{"formula": "Cu₂BeBr₄ (100)", "sg": "I4̄2m, tetragonal", "case": "5.6 Å film", "xc": "SCAN+rVV10", "remark": "doubtful: it includes the strain energy of another functional's geometry", "specific surface energy [J/m^2]": 0.22}
{"formula": "Co₂YGe₂", "sg": "Cmme, orthorhombic", "case": "substitutional Al on the Co site (5-fold site), 1 in 12", "xc": "r2SCAN+rVV10", "ΔE_sub [eV]": 0.41}
{"formula": "Ti3Nb2C4", "sg": "C2/m", "xc": "PET-OMat-S (machine-learned potential)", "volume per atom [Å3/atom]": 11.7}
{"formula": "WS3", "sg": "Pm-3m", "xc": "vdW-DF-C09", "volume per atom [Å3/atom]": 25.2}